Within r2SCAN, TiNbSb (Pnma) is found to have a transverse wave speed c$_{T}$ in a polycrystalline solid of 2.822 km/s and an elastic Debye temperature θ$_{D}$ of 350.4 K. Ti$_{2}$WFe$_{3}$ (P4/mmm) was studied in PBEsol, where its transverse wave speed c$_{T}$ in a polycrystalline solid equals 2.966 km/s and its elastic Debye temperature θ$_{D}$ equals 425.0 K.